DFT results

| formula | symmetry | method | result |
|---|---|---|---|
| Ga2Se2S3 | Cm | PET-MAD-S 1.6 (machine-learned potential) | G_VRH 22.76 GPa; VRH-averaged elastic modulus E 52.02 GPa; highest zone-center phonon frequency of the computed cell 386.6 cm^-1; Poisson's ratio from the Hill-averaged bulk and shear moduli 0.143; polycrystalline longitudinal elastic wave velocity vl 3.683 km/s; transverse elastic wave velocity in the polycrystal 2.378 km/s |
| CaS2 | Immm | HISS | G_VRH 15.94 GPa; VRH-averaged elastic modulus E 43.21 GPa; Poisson's ratio from the Hill-averaged bulk and shear moduli 0.356; polycrystalline longitudinal elastic wave velocity vl 5.375 km/s; transverse elastic wave velocity in the polycrystal 2.543 km/s; elastic Debye temperature θD 297.8 K |
| Zn4CuHf5 | P4/mmm | MACE-MPA-0 (machine-learned potential) | G_VRH 48.02 GPa; VRH-averaged elastic modulus E 125.8 GPa; second-order elastic constant C11 136.5 GPa; second-order elastic constant C12 95.30 GPa; second-order elastic constant C13 96.84 GPa; second-order elastic constant C33 142.7 GPa |
| Ni2Hf6CO | C2/m | PET-MAD-S 1.6 (machine-learned potential) | G_VRH 81.25 GPa; VRH-averaged elastic modulus E 207.1 GPa; highest zone-center phonon frequency of the computed cell 571.5 cm^-1; alloy formation enthalpy from the Cmcm parent compounds Hf3NiC and Hf3NiO -11.71 meV per atom; Poisson's ratio from the Hill-averaged bulk and shear moduli 0.275; polycrystalline longitudinal elastic wave velocity vl 4.508 km/s |
| In2ZnSe2S2 | Cmm2 | PET-OMat-S (machine-learned potential) | G_VRH 20.06 GPa; VRH-averaged elastic modulus E 51.01 GPa; highest zone-center phonon frequency of the computed cell 294.9 cm^-1; alloy formation enthalpy from the P-42m parent compounds ZnIn2Se4 and ZnIn2S4 2.203 meV per atom; Poisson's ratio from the Hill-averaged bulk and shear moduli 0.271; polycrystalline longitudinal elastic wave velocity vl 3.719 km/s |
| Sn2Ca4S3O5 | Pm | MACE-MPA-0 (machine-learned potential) | G_VRH 36.96 GPa; VRH-averaged elastic modulus E 95.30 GPa; highest zone-center phonon frequency of the computed cell 520.1 cm^-1; Poisson's ratio from the Hill-averaged bulk and shear moduli 0.289; polycrystalline longitudinal elastic wave velocity vl 5.699 km/s; transverse elastic wave velocity in the polycrystal 3.103 km/s |
| Ca4CdCu3O8 | I4/mmm | MACE-MPA-0 (machine-learned potential) | G_VRH 57.71 GPa; VRH-averaged elastic modulus E 148.6 GPa; highest zone-center phonon frequency of the computed cell 644.7 cm^-1; alloy formation enthalpy from the P4/mmm parent compounds CaCuO2 and CaCdO2 8.327 meV per atom; Poisson's ratio from the Hill-averaged bulk and shear moduli 0.287; polycrystalline longitudinal elastic wave velocity vl 6.327 km/s |
| Zn2Hg2CdTe5 | R3m | PBEsol | G_VRH 16.63 GPa; VRH-averaged elastic modulus E 44.33 GPa; second-order elastic constant C11 68.66 GPa; second-order elastic constant C12 32.08 GPa; second-order elastic constant C13 29.42 GPa; second-order elastic constant C33 78.33 GPa |